Calculated properties

| Crystal | Symmetry | Case | Functional | Remark | Result |
|---|---|---|---|---|---|
| slab model of the orthorhombic Pca21 ZrO$_{2}$ (010) surface (free-standing, 6 cation layers) | - | polar axis ∥ c, surface O-to-F exchange (2 F per O) at a coverage of 1 exchanged O per 27 Å² on each face | PBEsol on r²SCAN+rVV10 geometries | not checked against measurements | E$_{surf}$ (mean of both faces, relative to the crystal and free HF and H2O at 0 K) 0.32 J/m^2; E$_{form}$ referenced to monoclinic P21/c bulk and free molecular HF and H$_{2}$O at 0 K 142.0 meV per cation; parent-crystal ΔE vs. bulk monoclinic (P21/c) 52.3 meV per cation; E$_{sub}$ per substitution of 2 F for one O on the pristine slab, using HF and producing H$_{2}$O (negative when energetically favoured) -2.322 eV; absolute vacuum-level difference between the two surfaces 0.00 eV |
| isolated slab with 5 metal-atom layers built from bulk non-polar Pbcn HfO$_{2}$ in the (101) orientation | - | Miller indices referred to a 4.9 × 5.7 × 5.2 Å cell, clean surface | HSE06 on r²SCAN+rVV10 geometries | not checked against measurements | E$_{surf}$ (mean of both faces) 1.67 J/m^2; energy with respect to the bulk monoclinic (P21/c) phase 917.6 meV per cation; parent-crystal ΔE vs. bulk monoclinic (P21/c) 65.5 meV per cation; absolute vacuum-level difference between the two surfaces 0.00 eV |
| NiSi$_{2}$(111) surface | - | fluorite structure, unreconstructed, terminated by a complete Si-Ni-Si trilayer | PBEsol | not checked against measurements | E$_{surf}$ 1.23 J/m^2 |
| freestanding 10-cation-layer (010) slab cleaved from bulk C2/m β-Ga$_{2}$O$_{3}$ | - | reference cell for hkl: 12.2 × 3.0 × 5.8 Å, O → NH substitutions per face: 3 per 69 Å² | LDA on r²SCAN+rVV10 geometries | not checked against measurements | E$_{surf}$ (mean of both faces, relative to the crystal and free NH3 and H2O at 0 K) 1.86 J/m^2; energy relative to the bulk β (C2/m) phase and free NH3 and H2O at 0 K 401.2 meV per cation; E(products) − E(reactants) per O replaced by NH when the bare slab reacts with NH$_{3}$ and liberates H$_{2}$O 0.347 eV |
| a free-standing (100) film of 8 cation layers cut from antipolar orthorhombic (Pbca) Hf0.5Zr0.5O2 | - | indexed on a 10.0 × 5.2 × 5.1 Å cell, Hf and Zr in alternate planes, bare | r²SCAN on r²SCAN+rVV10 geometries | not checked against measurements | E$_{surf}$ (mean of both faces) 1.98 J/m^2; energy with respect to the bulk monoclinic (P21/c) phase 451.3 meV per cation; parent-crystal ΔE vs. bulk monoclinic (P21/c) 40.9 meV per cation; absolute vacuum-level difference between the two surfaces 0.00 eV |
| Rh | Fm-3m | (112) surface, unreconstructed, vicinal to (111) | LDA on rescaled PBEsol geometries | not checked against measurements | E$_{surf}$ 3.03 J/m^2 |
| Al3Ti | I4/mmm | (213) surface, outer planes as cut: Al/Ti/Al/Al at depths of 0.0/0.4/0.7/1.1 Å, axes: 3.8 × 3.8 × 8.6 Å | RPBE//rev-vdW-DF2 | not checked against measurements | E$_{surf}$ (at mid-range chemical potentials) 1.71 J/m^2 |
| (10$\bar{1}$0)-cut slab of B4 (wurtzite, P63mc) ZnO with 3 cationic layers and vacuum on both sides | - | zero adsorbate coverage | LDA on r²SCAN+rVV10 geometries | not checked against measurements | E$_{surf}$ (mean of both faces) 1.12 J/m^2; total energy with respect to the bulk wurtzite structure (space group P63mc) 390.7 meV per cation; absolute vacuum-level difference between the two surfaces 0.01 eV |
| free-standing brookite TiO$_{2}$ nanosheet with (001) faces and 7 cation layers | - | Miller indices referred to a 9.2 × 5.4 × 5.1 Å cell, clean surface | one-shot HSE06 on r²SCAN+rVV10 orbitals and geometries | not checked against measurements | E$_{surf}$ (mean of both faces) 0.94 J/m^2 |
| isolated slab of 6 cation layers cleaved from bulk rutile SnO$_{2}$ (P42/mnm) along the (101) plane | - | both in-plane lattice parameters strained by -2%, bare faces | r²SCAN+rVV10 | not checked against measurements | E$_{surf}$ (mean of both faces, relative to the equally strained crystal) 1.88 J/m^2; energy relative to the bulk rutile (P42/mnm) phase without strain 541.5 meV per cation; energy of the equally strained crystal that it was cut from relative to the bulk rutile (P42/mnm) phase without strain 31.4 meV per cation; absolute vacuum-level difference between the two surfaces 0.00 eV |
| a free-standing (100) film of 4 cation layers cut from body-centred tetragonal (P42/mnm) AlN | - | indexed on a 5.3 × 5.3 × 3.1 Å cell, bare | r²SCAN+rVV10 | not checked against measurements | E$_{surf}$ (mean of both faces) 1.93 J/m^2; total energy with respect to the bulk wurtzite structure (space group P63mc) 562.6 meV per cation; energy of the crystal that it was cut from relative to the bulk wurtzite (P63mc) phase 71.5 meV per cation; absolute vacuum-level difference between the two surfaces 0.00 eV |
| Al$_{3}$Ni$_{2}$(01$\bar{1}$1) surface | P$\bar{3}$m1, No. 164 | outer planes as cut: Al/Ni/Al/Ni at depths of 0.0/0.4/0.9/1.4 Å, axes: 4.0 × 4.0 × 4.9 Å | rev-vdW-DF2 | not checked against measurements | E$_{surf}$ 1.79 J/m^2 |